Q: What does r2SCAN+rVV10 give for a-AlHfSiO$_x$N$_y$ (Al:Hf:Si = 59:26:15, O:N = 68:32) (remark: a learned potential made the glass)?
A: The harmonic heat capacity at 500 K is 0.580 J g⁻¹ K⁻¹ and the harmonic heat capacity at 600 K is 0.609 J g⁻¹ K⁻¹.